DFT results

Mn2NbGa [Cmcm] by r2SCAN meta-GGA => volume per atom 15 Å^3/atom
Ti4NbSe8 [P-3m1] by r2SCAN meta-GGA => volume per atom 22 Å^3/atom